Simulation summary

| formula | case | functional | remark | result |
|---|---|---|---|---|
| short-circuited Nb(110)/Hf<sub>0.5</sub>Zr<sub>0.5</sub>O<sub>2</sub>(001)/Nb(110) capacitor with a polar Pca2_1 film | 8 cation layers thick, ordered alloy, bcc Nb strained to match the film, abrupt interfaces, single domain, polarization referenced to cubic fluorite | r²SCAN+rVV10 | the same calculation in HSE06 missed its lab check | electron barrier height for polarization directed toward the interface 1.01 eV |
| wet chemical oxidation of the Si-Ge bond in SiGe (cluster model Si(GeH<sub>3</sub>)(OH)<sub>2</sub>-GeH<sub>3</sub>) by aqueous H<sub>2</sub>O<sub>2</sub> | multistep oxidation in 1 M etchant with 4 extra explicit solvent waters | LC-ωPBE-D3(BJ)/SMD//B3LYP-D4 | this method missed its lab check; the change with temperature is unreliable; ωB97M-V's barriers for Ge and SiGe are far above those from measured etch rates | log10 of the pseudo-first-order Eyring rate constant per bond in s⁻¹ at 80 °C and 1 mol/L etchant -3.7 |
| reaction Mo(N(CH3)2)4* → Mo(CH3NCH2)(N(CH3)2)3* + H* on Si-terminated tetragonal MoSi2(112) precovered with 4.8 I per nm² | surface cell area 1.65 nm² | RPBE//rev-vdW-DF2 | the layer rearranges into a higher form than its reference, and a lower one may exist; any barrier to entering the layer is left out | apparent activation barrier, referenced to the gas-phase reactant 1.78 eV |
| bare Ge(100), with buckled dimers (p(2×2)) | etch step COF2(g) → COF (on 1 Ge) + F (on 1 Ge) (COF2 breaking its C-F bond), 1.28 nm² cell | HSE06-D3(BJ)//r²SCAN+rVV10 | not checked against measurements; the adsorbed state is a chemically bound adduct; the path starts from an adduct | pre-reaction adsorption energy (negative = favorable) -0.34 eV |
| clean Si(001)-2×1, strained by −3.0% in its plane | neutral N atom on Si's site, 2.22 nm² cell | RPBE//r²SCAN+rVV10 | r2SCAN+rVV10 missed its lab check; includes a rearrangement of the surface | ΔE(9→top), negative when favorable -1.91 eV; E<sub>seg</sub>(9→3), inter-row site, negative = favourable -0.01 eV; segregation energy from the ninth to the third atomic layer (under a dimer row), negative if favourable -1.21 eV; segregation energy to the 4th atomic layer from the 9th, between the dimer rows (negative = energetically favored) -0.07 eV; E<sub>seg</sub>, 9th → 4th layer, under a dimer row (negative if favorable) -1.21 eV; segregation energy from the ninth to the sixth atomic layer, negative if favourable -0.11 eV |
| C diffusion along the Σ13 (431)[-111] symmetric tilt grain boundary in fcc Cu | - | RPBE | the same calculation in r2SCAN missed its lab check | relative energy of substitutional C, referenced to the most stable C state there 0.00 eV; energy of interstitial C above the most favourable C configuration there 0.01 eV |
| a free-standing (100) film of 6 cation layers cut from polar orthorhombic (Pca21) Hf0.5Zr0.5O2 | polar axis c, Hf and Zr in alternate planes, in-plane lattice relaxed, with areas as cut, bare, faces named by its polarization as cut | one-shot HSE06 on r²SCAN+rVV10 orbitals and geometries | not checked against measurements; the film left that phase as it relaxed, and what it became depends on the search | surface excess energy per unit area relative to the parent crystal, averaged over both sides 0.864 J/m2; energy with respect to the bulk monoclinic (P21/c) phase 295.3 meV per cation |
| solid Hf(C9H16NO2)2(NEt2)2 (C9H16NO2 has SMILES COCCCN=C(C)C=C(C)[O-]) | molecular crystal, space group C2/c, 2 formula units per primitive cell, hypothetical packing copied from the Zr analogue | r²SCAN-D4//rev-vdW-DF2 | the same calculation in rev-vdW-DF2 missed its lab check on differences between like compounds | ΔE<sub>sub</sub> (static, no vibrations) 142.2 kJ/mol; latent heat of sublimation at 298 K, estimated by subtracting 2RT from the static energy 137.2 kJ/mol; D4 vdW part of the vibrationless sublimation energy 100.9 kJ/mol |
| gaseous MnCp(CO)2(PH3) | name: dicarbonyl(cyclopentadienyl)(phosphine)manganese | binary-encounter-Bethe (BEB) theory on G0W0 levels//ωB97X-D3(BJ) | not checked against measurements | σ<sub>ion</sub> (total, electron impact, 8 eV) 0.184 Å²; σ<sub>ion</sub> (total, electron impact, 10 eV) 0.935 Å²; σ<sub>ion</sub> (total, electron impact, 12 eV) 2.04 Å²; σ<sub>ion</sub> (total, electron impact, 15 eV) 4.32 Å²; σ<sub>ion</sub> (total, electron impact, 20 eV) 9.82 Å²; σ<sub>ion</sub> (total, electron impact, 30 eV) 18.1 Å² |
| a-InZnO (In:Zn = 1:5) | Zn atom (bonded to 4 O; 3.68 Å from the defect) at an O vacancy holding one H (charge -1; as H on metal; the missing O was bonded to 1 In and 3 Zn; nearest metals Zn at 1.9 Å, Zn at 2.0 Å, Zn at 2.1 Å, In at 2.6 Å and Zn at 3.1 Å) | DFT-r2SCAN | such values missed their lab check; a learned potential made the glass; metals trap two of the electrons, and in HSE06 such forms are almost never as stable as charge +1 | ⁶⁷Zn quadrupolar coupling constant C_Q -10.4 MHz; asymmetry parameter η of the electric field gradient tensor 0.82 |
| diffusion of Sb along the (10-12)[1-210] symmetric tilt GB in hcp Ru | - | RPBE | the same calculation in r2SCAN missed its lab check | relative energy of substitutional Sb, referenced to the most stable Sb state there 0.00 eV; relative energy of the substitutional Sb–vacancy pair on Ru sites, referenced to the most stable Sb state there 0.85 eV |
| neutral Sn–O bond hydrolysis in Sn(OH)<sub>3</sub>–OSn(OH)<sub>3</sub> (SnO<sub>2</sub> cluster model) in water | 6 extra explicit H2O, pure water, hydrolysis reaction | ωB97M-V/C-PCM//B3LYP-D4 | this method missed its lab check; the change with temperature is unreliable; a structure keeps a stray imaginary mode; the metal has fewer neighbors than in many solids, so may react far more easily than its film; the metal may hold too few waters; ωB97M-V's barriers on metals are below measured ones; forms with a further bridge, which can be much lower, were left out | log10 of the pseudo-first-order Eyring rate constant per bond in s⁻¹ at 80 °C in pure water 4.5; log10 of the pseudo-first-order Eyring rate constant per bond in s⁻¹ at 160 °C in pure water 5.9 |